Q: What does HSE06 give for orthorhombic Co2(AsO4)(OH) (cobalt hydroxyarsenate) in Pnnm, no. 58?
A: The calculated least direct gap is 3.52 eV.

Task: estimate the r2SCAN result for hexagonal Ba2Mg6Zn3 in P-62m, no. 189.
Answer: width of hyperbolic range 0.00 eV and mean interband ε2 from 800 to 2500 nm 43

Q: What does r2SCAN+rVV10 give for BiGeTe3 in P-31m?
A: The quadrupole coupling size (Ge) is 20.8 MHz, the highest NQR line (Ge) is 3.46 MHz, the field gradient Vzz (Te) is 37.4 ×10²¹ V/m² and the field gradient's asymmetry (Te) is 0.23.

Q: What does r2SCAN give for tetragonal In2Pd8S in P4/mmm, no. 123?
A: The field gradient Vzz (In) is -0.73 ×10²¹ V/m², the field gradient's asymmetry (In) is 0.00, the quadrupole coupling size (In) is 13.6 MHz, the highest NQR line (In) is 2.26 MHz, the field gradient Vzz (S) is 0.10 ×10²¹ V/m² and the field gradient's asymmetry (S) is 0.00.

Task: estimate the r2SCAN + spin-orbit coupling result for monoclinic C5H12F5N2P in Cc, no. 9.
Answer: valence spin splitting 0.00 meV and conduction spin splitting 0.00 meV

Q: What does r2SCAN give for monoclinic KPdSn in C2/m, no. 12?
A: The electrons per atom (filled shells, K 3p) is 6.0, the band centre from the Fermi level (filled shells, K 3p) is -15.30 eV, the electrons per atom (filled shells, Pd 4d) is 9.4, the band centre from the Fermi level (filled shells, Pd 4d) is -3.00 eV, the electrons per atom (filled shells, Sn 5s) is 1.6 and the band centre from the Fermi level (filled shells, Sn 5s) is -7.25 eV.

Q: What does r2SCAN give for tetragonal GaLa3O in P4/mmm, no. 123?
A: The unscreened plasma energy of free electrons is 4.05 eV, the least unscreened plasma energy over polarisations is 3.08 eV, the lowest plasmon is 11.94 eV, the plasmonic quality −ε1/ε2 at 633 nm is 0.50, the sunlight absorbed by an opaque piece is 35 % and the daylight through a 10 nm film is 27 %.

Task: estimate the r2SCAN result for rhombohedral Al4LiPd2 in R-3m, no. 166.
Answer: colour CIELAB (L*) 79, colour CIELAB (a*) 26, colour CIELAB (b*) 30 and colour CIELAB (C*) 39

Q: What does r2SCAN give for monoclinic Co2Y5 in C2/c, no. 15?
A: The elastic constant (C46) is -2.4 GPa.

Q: What does r2SCAN give for monoclinic Au6GeSr2Zn in C2/m, no. 12?
A: The permittivity at 633 nm (ε1) is -10 and the permittivity at 633 nm (ε2) is 14.

In the lab, SiC (alpha, wurtzite, P63mc) shows an electron mass of 0.6 m_e (300 K).
Task: estimate the r2SCAN result for 18H-silicon carbide.
Answer: mean electron mass 0.53 m_e

Q: What does r2SCAN+rVV10 give for triclinic C7H3Cl2NO4 in P-1, no. 2?
A: The elastic constant (C24) is 7.9 GPa, the elastic constant (C25) is 0.0 GPa, the elastic constant (C26) is 5.0 GPa, the elastic constant (C34) is 6.9 GPa, the elastic constant (C35) is -9.9 GPa and the elastic constant (C36) is -5.8 GPa.

Task: estimate the r2SCAN+rVV10 result for tetragonal AgGeMg2Te4 in I-42m, no. 121.
Answer: resistivity times mean free path along worst axis 80.3 ×10⁻¹⁶ Ω m²

Q: What does r2SCAN give for monoclinic Cs2F8Mg3 in C2/m, no. 12?
A: The hole mass (along b) is 7.6 m_e, the hole mass (at 2° from a) is 9.9 m_e and the hole mass (at 2° from the normal to the ab plane) is 13 m_e.

Task: estimate the r2SCAN result for hexagonal AsCdHSr in P63mc, no. 186.
Answer: electron mass (in the ab plane) 0.14 m_e and electron mass (along c) 0.49 m_e

Task: estimate the r2SCAN+U result for Tl3Pu2Br8 in C2/m.
Answer: states at the Fermi level 0.41 per eV per atom